| Formula | Space group | Case | Theory | Remark | Calculated energy gap [eV] |
|---|---|---|---|---|---|
| SrPbCdO$_{2}$ICl | Cm | constrained to the CaPbCdO$_{2}$ICl lattice | RS-DDH | - | 4.43 |
| Pb3Sn2SeTe4 | I4mm | at 6 GPa | DFT-r2SCAN | doubtful: the gap is so narrow that the bands may be crossed or inverted | 0.05 |
| Tl$_{2}$Ga$_{2}$S$_{3}$Se | Cm | - | DFT-HSE06 | - | 2.17 |
| KCsS | P63/mmc | - | DFT-HSE06 | - | 2.63 |
| Y3As2Bi | P-3m1 | +1.6% biaxial strain in the (0001) plane, other dimensions held | OFR2 | - | 0.00 |
| HfTi$_{2}$SiC$_{4}$ | P3m1 | (0001) plane strained biaxially by -0.8% | DFT-HSE06 | - | 1.31 |
| Cd$_{2}$Be$_{2}$S$_{3}$Se | Amm2 | under 7.5 GPa | DFT-HSE06 | - | 2.72 |
| ScInAl$_{2}$N$_{4}$ | C2/m | - | TPSSh | - | 2.76 |